Task: estimate the OFR2 result for a neutral selenium-on-lead antisite defect (Se_Pb) (site 4 of 4) in Pb7S4Se3 (space group C2/m) (supercell size: 42 atoms).
Answer: calculated largest energy gap near the Fermi level 0.570 eV and calculated gap between the highest occupied and lowest unoccupied levels 0.570 eV

Q: What does hybrid DFT (HSE06) give for a neutral oxygen interstitial (O_i) in ordered Sc0.625Al0.375N (space group P-4) (supercell size: 32 atoms)?
A: The calculated largest energy gap near the Fermi level is 3.664 eV and the calculated gap between the highest occupied and lowest unoccupied levels is 3.664 eV.

Task: estimate the HSE03 result for a (100)-oriented surface of Nb3Ge2 (space group P4/mbm) (d_slab = 10.2 Å) (remark: doubtful: it includes the strain energy of another functional's geometry).
Answer: surface energy 2.30 J/m²

Task: estimate the vdW-DF-cx result for neutral interstitial silicon (Si_i) in SnSi6 (space group C2/m) (supercell size: 42 atoms).
Answer: calculated gap between the highest occupied and lowest unoccupied levels 0.000 eV

Q: What does LAK give for a (11-20)-oriented surface of ordered In0.8Ga0.2As (space group R3m) (d_slab = 8.5 Å) (remark: doubtful: it includes the strain energy of another functional's geometry)?
A: The surface energy is 0.55 J/m².

Q: What does DFT (r2SCAN) give for Lu substituting for Ti in TiCr2 (space group Fd-3m) (1 in 8)?
A: The N(E) within ~0.4 eV of EF is 0.692 states/eV per atom.

Task: estimate the hybrid DFT (HSE06) result for a neutral niobium vacancy defect (Vac_Nb) in Nb3Mo3CoAl (space group R3) (supercell size: 32 atoms).
Answer: N(E) within ~0.4 eV of EF 0.627 states/eV per atom, near-EF spin polarization 9.21 %, net magnetic moment of the simulation cell (spin only) 9.962 μB and largest local spin magnetic moment μ_spin 2.260 μB

Task: estimate the DFT (r2SCAN) result for Hf3B2 (space group P4/mbm).
Answer: N(E) within ~0.4 eV of EF 0.783 states/eV per atom

Task: estimate the r2SCAN+SOC result for TiS (titanium monosulfide) (space group P63/mmc).
Answer: N(E) within ~0.4 eV of EF 0.611 states/eV per atom

Q: What does r2SCAN+SOC give for HgGa4P4Se (space group R3m)?
A: The electron effective mass is 0.10 m_e.

Task: estimate the DFT-PBEsol result for AuAg (space group P-3m1) (remark: doubtful).
Answer: N(E) within ~0.4 eV of EF 0.341 states/eV per atom

Q: What does DFT (LDA) give for a (10-10)-oriented surface of Hf3C2N (space group P-3m1) (d_slab = 11.2 Å) (remark: doubtful: it includes the strain energy of another functional's geometry)?
A: The surface energy is 4.34 J/m².

Q: What does DFT-PBEsol give for a (11-20) slab of MgScIr2Ga2 (ca. 9 Å thick) (remark: doubtful)?
A: The N(E) within ~0.2 eV of EF is 0.441 states/eV per atom.

Q: What does DFT (LDA) give for Ru4Rh3Co5 (space group P3m1) (remark: doubtful: it includes the strain energy of another functional's geometry)?
A: The E_form is 0.12 eV/atom.

Q: What does DFT (r2SCAN) give for MgGaVS3Se (space group Cm)?
A: The onset energy of strong light absorption (abs. coeff. 10/μm) is 2.918 eV, the reflectance at 589 nm is 18.04 %, the refractive index at a wavelength of 589 nm is 2.453, the optical constant k at λ = 589 nm is 0.220, the refractive index at a wavelength of 193 nm is 2.180 and the optical constant k at λ = 193 nm is 1.204.

Task: estimate the DFT (LDA) result for Ca2AlSi (space group Amm2).
Answer: bulk modulus B0 48 GPa